Within HSE06 hybrid DFT, a substitutional Hg impurity at the Ga site (next to 3 Pd, 2 Pt and 6 Ti) in Ti2PtPdGa2 (No. 187) (25% Hg doping) is found to have a density of states N(E) averaged over approximately EF ± 0.4 eV of 0.451 states/eV per atom. Mg2Ir2Si (No. 12) was studied in r²SCAN+SOC, where its density of states N(E) averaged over approximately EF ± 0.4 eV equals 0.400 states/eV per atom. Ag12In3Sn (No. 69) was studied in BEEF-vdW, where its density of states N(E) averaged over approximately EF ± 0.4 eV equals 0.312 states/eV per atom. Within DFT-LDA, a substitutional W impurity at the Ir site (site 1 of 2) in TaIr (No. 51) (16.7% W doping) is found to have a density of states N(E) averaged over approximately EF ± 0.4 eV of 0.739 states/eV per atom. A substitutional N impurity at the C site (next to 3 Mn and 3 Ti) in MnTi3C2As2 (No. 156) (on 1 of 8 sublattice sites) was studied in r²SCAN+rVV10, where its density of states N(E) averaged over approximately EF ± 0.4 eV equals 0.392 states/eV per atom, its near-EF spin polarization equals -13.57 %, its net spin magnetic moment per cell equals 8.069 μB and its maximum site-projected spin moment equals 2.579 μB. Within r2SCAN meta-GGA, Ag substituting for Pt (next to 4 Mn and 8 Pt) in YMnPt6 (P4/mmm) (1 in 24) is found to have a density of states N(E) averaged over approximately EF ± 0.4 eV of 0.668 states/eV per atom, a near-EF spin polarization of 5.23 %, a net spin magnetic moment per cell of 18.66 μB and a maximum site-projected spin moment of 4.239 μB. Within r²SCAN+SOC, a substitutional Mo impurity at the W site (site 1 of 2) in TaW4N5 (No. 8) (on 1 of 12 sublattice sites) is found to have a density of states N(E) averaged over approximately EF ± 0.4 eV of 0.463 states/eV per atom. Within DFT (PBEsol), a neutral Hf-on-Pd antisite in HfPd2In (P4/mmm) (32-atom cell) is found to have a density of states N(E) averaged over approximately EF ± 0.4 eV of 0.554 states/eV per atom. A neutral Ni-on-Co antisite in CoNiCuSi (No. 216) (supercell size: 32 atoms) was studied in DFT (PBEsol), where its density of states N(E) averaged over approximately EF ± 0.4 eV equals 0.613 states/eV per atom, its near-EF spin polarization equals -0.81 %, its net spin magnetic moment per cell equals 1.358 μB and its maximum site-projected spin moment equals 0.183 μB. In substituting for Zn (6-fold site) in SrZn5 (P6/mmm) (1 in 30) was studied in DFT (PBEsol), where its density of states N(E) averaged over approximately EF ± 0.4 eV equals 0.366 states/eV per atom. Within HSE06 hybrid DFT, a substitutional Re impurity at the Cu site in rhombohedral LaCuO3 (on 1 of 8 sublattice sites) (remark: doubtful: a missing or small moment may come from starting with too little spin, or none) is found to have a density of states N(E) averaged over approximately EF ± 0.4 eV of 0.120 states/eV per atom. Within DFT (PBEsol), a substitutional Pt impurity at the Pd site (site 3 of 4) in Ca2ZrPd9 (No. 123) (on 1 of 18 sublattice sites) is found to have a density of states N(E) averaged over approximately EF ± 0.4 eV of 0.685 states/eV per atom. Within mBEEF, a substitutional Pb impurity at the Ti site in AlB2-type TiB2 (No. 191) (5.56% Pb doping) is found to have a density of states N(E) averaged over approximately EF ± 0.4 eV of 0.174 states/eV per atom. Within HSE06 hybrid DFT, a neutral Pd vacancy defect (site 2 of 3) in Pd5CuGa6 (No. 12) (supercell size: 36 atoms) is found to have a density of states N(E) averaged over approximately EF ± 0.4 eV of 0.245 states/eV per atom. Ni substituting for Fe in cubic perovskite SrFeO3 (Pm-3m) (1 in 8) was studied in DFT-LDA, where its density of states N(E) averaged over approximately EF ± 0.4 eV equals 0.289 states/eV per atom, its near-EF spin polarization equals -30.13 %, its net spin magnetic moment per cell equals 25.14 μB and its maximum site-projected spin moment equals 2.708 μB. Within r2SCAN meta-GGA, Mg2AuAg (No. 225) is found to have a density of states N(E) averaged over approximately EF ± 0.4 eV of 0.263 states/eV per atom.